First-principles data

Calculations on the complex formed by a beryllium-for-silicon substitution and a scandium-for-silicon substitution (Be_Si–Sc_Si) in 4H-silicon carbide (4H polytype, charge 0, spin 1/2, on the quasi-cubic site of Si and the quasi-cubic site of Si, about C1 symmetry, nucleus: Si with 4 C at 1.85 to 1.90 Å, 4.01 Å from the atom with the most spin, mean of 2 alike) with HSE06 (remark: the isotropic part lacks core polarization) yield an A_iso(²⁹Si) of -13.2 MHz and an anisotropic part b of the silicon-29 hyperfine interaction (where A∥ = a + 2b) of -1.54 MHz.
Calculations on the complex formed by a substitutional indium atom and a substitutional sulfur atom (In_Si–S_Si) in diamond cubic silicon (charge 0, spin 1/2, about C3v symmetry, nucleus: Si with 3 Si at 2.34 to 2.35 Å and 1 S at 2.39 Å, with the most spin, mean of 3 alike) with PBEsol on HSE06 geometries (remark: probably depends on the cell's size; the isotropic part lacks core polarization) yield an A_iso(²⁹Si) of -24.7 MHz and an anisotropic part b of the silicon-29 hyperfine interaction (where A∥ = a + 2b) of -9.77 MHz.